According to PBE0-D3(BJ)//ωB97X-D3(BJ), the reaction MnF₄(g) → MnF₃(g) + F(g) (remark: not checked against measurements) has a dissociation energy at 0 K of 2.29 eV.
At the ωB97M-V//ωB97X-D3(BJ) level, cleavage of the Mo(C₄H₆)(CO)–CO bond in gas-phase Mo(C₄H₆)(CO)₂ (ligand: butadiene) (remark: not checked against measurements; far from the other functionals) shows a dissociation energy at 0 K of 1.73 eV.
According to r2SCAN-D4//ωB97X-D3(BJ), the gas-phase dissociation SOCl2 → SOCl + Cl (remark: not checked against measurements) has a dissociation energy at 0 K of 2.25 eV.
According to PBE0-D3(BJ)//ωB97X-D3(BJ), the gas-phase dissociation BEt2Cl → BEtCl + C2H5 (remark: not checked against measurements) has a dissociation energy at 0 K of 4.17 eV.
At the r2SCAN-D4//ωB97X-D3(BJ) level, the gas-phase dissociation PO(OMe) → P(OMe) + O (remark: not checked against measurements) shows a dissociation energy at 0 K of 7.01 eV.
At the ωB97M-V//ωB97X-D3(BJ) level, the gas-phase dissociation MoCl3(OiPr) → MoCl3 + OiPr (remark: not checked against measurements) shows a dissociation energy at 0 K of 3.34 eV.
According to B2GP-PLYP-D3(BJ)//ωB97X-D3(BJ), cleavage of the Ni(CO)(OH₂)–CO bond in gas-phase Ni(CO)₂(OH₂) (remark: not checked against measurements) has a dissociation energy at 0 K of 1.52 eV.
According to ωB97M-V//ωB97X-D3(BJ), the gas-phase dissociation imidazole → C3H3N2 (SMILES C1=CN=C[N]1) + H (remark: not checked against measurements) has a dissociation energy at 0 K of 4.07 eV.
According to ωB97M-V//ωB97X-D3(BJ), the reaction SeOF₃(g) → SeF₃(g) + O(g) (remark: not checked against measurements) has a dissociation energy at 0 K of 2.58 eV.
At the r2SCAN-D4//ωB97X-D3(BJ) level, the gas-phase dissociation SnBrI2 → SnBrI + I (remark: not checked against measurements) shows a dissociation energy at 0 K of 1.11 eV.
At the PBE0-D3(BJ)//ωB97X-D3(BJ) level, cleavage of the CF₃–CN bond in gas-phase CF₃CN (parent molecule: trifluoroacetonitrile) (remark: not checked against measurements) shows a dissociation energy at 0 K of 4.86 eV.
At the PBE0-D3(BJ)//ωB97X-D3(BJ) level, the gas-phase dissociation ZnEt(SMe) → ZnEt + SMe (remark: not checked against measurements) shows a dissociation energy at 0 K of 3.24 eV.